DFT results

Compound & Case & Method & Remark & Interfacial N–W contact density (N in the film, W in the electrode) [per nm²] & Shortest N(film)–W(electrode) distance [Å] & Average length of interfacial contacts between N atoms of the film and W atoms of the electrode [Å] & Interfacial Al–W contact density (Al in the film, W in the electrode) [per nm²] & Shortest Al(film)–W(electrode) distance [Å] & Average length of interfacial contacts between Al atoms of the film and W atoms of the electrode [Å] \\
\hline
wurtzite Al0.67Sc0.33N(0001) film sandwiched between two W(110) electrodes under short-circuit boundary conditions & 8 cation planes thick, ordered alloy with zigzag chains of the rarer cation, bcc W strained to fit the film, abrupt single-domain model, with 1/3 N removed for each outermost cation at its top interface, polarized toward the top interface, at the interface that the polarization points away from & r²SCAN+rVV10 & not checked against measurements & 18.1 & 2.05 & 2.32 & 18.1 & 2.68 & 3.05 \\